LaNaO6Zr2 [P4/mmm, tetragonal], lattice fixed to that of NaLaTi2O6 | r2SCAN | mean distance to the nearest neighbour 2.086 Å | mean distance from the Zr site to its 6 nearest neighbours 1.958 Å
Cr2IrO8Sb [Cmmm, orthorhombic] | LDA | density of states within about 0.4 eV of the Fermi level 0.291 states/eV per atom | spin polarisation near the Fermi level 66.40 % | largest spin moment on one atom 2.247 μB
ordered ZnS0.25Se0.75 [Pmn2_1, orthorhombic] | DD-RSH-CAM | calculated band gap 3.1 eV
FeHf3Rh2 [P4/mmm, tetragonal] | optB86b-vdW | density of states within about 0.2 eV of the Fermi level 0.758 states/eV per atom | spin polarisation near the Fermi level 14.79 % | largest spin moment on one atom 0.503 μB
Cd3Hf4MgN8 [C2, monoclinic] | RS-DDH | calculated smallest direct gap 3.097 eV
Mo2Se8Sn [P-3m1, trigonal] | rVV10 | bulk modulus 31 GPa
Ta3Ni [Pm-3n], on the lattice of Ta3Pd | WC | density of states within about 0.2 eV of the Fermi level 1.032 states/eV per atom | largest spin moment on one atom 0.000 μB
Hf3O2Sn [C2/m, monoclinic] | r2SCAN | density 11.99 g/cm³ | mean distance to the nearest neighbour 2.210 Å | lattice constant a 10.15 Å | lattice constant b 6.481 Å | lattice constant c 7.243 Å | β of the conventional cell 127.1 °
CuGa3NiPdY3 [P-6, hexagonal], lattice fixed to that of Y3PdNiCuAl3 | AM05 | density of states within about 0.2 eV of the Fermi level 0.715 states/eV per atom
ordered Bi2S0.5Se2.5 [C2/m, monoclinic] | HSE06 | calculated band gap 0.6 eV
Co3Al2 [P4/mmm], +1% biaxial strain in the (001) plane | PBEsol | magnetic moment 0.4 μB per atom
NiRhV2 [Cmcm, orthorhombic] | r2SCAN | density of states within about 0.2 eV of the Fermi level 0.977 states/eV per atom
AuCrMg2N [P4/mmm, tetragonal] | PBEsol (remark: not the ground state) | density 7.395 g/cm³ | mean distance to the nearest neighbour 2.186 Å | lattice constant a 4.321 Å | lattice constant c 3.747 Å | mean distance from the Mg site to its 2 nearest neighbours 2.161 Å
HfCo3 [Pm-3m] | SevenNet-l3i5 (machine-learned potential) (remark: without LO-TO splitting) | highest zone-center phonon 215 cm⁻¹
EuFe5 [P6/mmm, hexagonal] | PET-OMat-S (machine-learned potential) | bulk modulus 93 GPa
B2 RuTi, under +6.75% shear between [110] and [001] | r2SCAN | reflectance at 589 nm 59.20 % | extinction coefficient at 589 nm 3.429 | refractive index at 193 nm 0.858
C16H12O2Se9 [P-1, triclinic], lattice fixed to that of C16H12O2S9 | rVV10 | calculated smallest direct gap 0.874 eV
BaMg2P2 [I4/mmm, tetragonal] | TASK | calculated band gap 1.6 eV
Br6K2LiSc [P4/mbm, tetragonal] | mTASK | hole mass (harmonic mean over directions) 1.170 m_e
Al2FeHf2Ir2Mn [P-4m2, tetragonal] | PBEsol | calculated band gap 0.0 eV
MgPb4S4Se4Sn2Zn [Pm, monoclinic], pressure: 2 GPa | PET-MAD-S 1.6 (machine-learned potential) | volume 25 Å³ per atom
Fe2Sb3 [R-3c, rhombohedral], +1.5% biaxial strain parallel to (0001) | HSE06 | density of states within about 0.2 eV of the Fermi level 0.318 states/eV per atom | spin polarisation near the Fermi level 9.85 % | largest spin moment on one atom 3.086 μB
AuC2N3 [Cmcm, orthorhombic] | LDA | volume 12 Å³ per atom
Al2Co2W [I4/mmm, tetragonal] | MVS | magnetic moment 0.8 μB per atom
La4Ni3O10Pt [P-1, triclinic], -1% biaxial strain parallel to (001) | SevenNet-l3i5 (machine-learned potential) | energy relative to the unstrained cell 1.348 meV/atom | mean in-plane stress, positive in tension -1.532 GPa
Sc2CoAlGe [C2/m] | r2SCAN | mean distance from the Al site to its 9 nearest neighbours 2.782 Å
In2CaGe [Fm-3m] | HSEsol (remark: doubtful: the cell is unstable against strain in DFT) | elastic constant C11 29.20 GPa | elastic constant C12 51.08 GPa | elastic constant C44 10.60 GPa
CrF6Ni [R-3, rhombohedral], -3% biaxial strain parallel to (0001) | r2SCAN0 | calculated smallest direct gap 3.795 eV | largest spin moment on one atom 1.831 μB | energy relative to the unstrained cell 3.321 meV/atom | mean in-plane stress, positive in tension -1.667 GPa
Cu6GaSb [Pmm2, orthorhombic] | AM05 | bulk modulus 136 GPa
Mg3S4SeZn2 [R3m, rhombohedral] | SevenNet-0 (machine-learned potential) | elastic constant C44 20.15 GPa | Poisson's ratio (Hill average) 0.318 | longitudinal speed of sound in a polycrystal 5.393 km/s | transverse speed of sound in a polycrystal 2.787 km/s | elastic Debye temperature 328.5 K
Hg3Mg5S7Se [P3m1, trigonal] | GLLB-SC | electron effective mass 0.22 electron masses
K2Mg2Rb2SiSn [Amm2, orthorhombic] | MACE-MPA-0 (machine-learned potential) | formation energy 0.0 eV per atom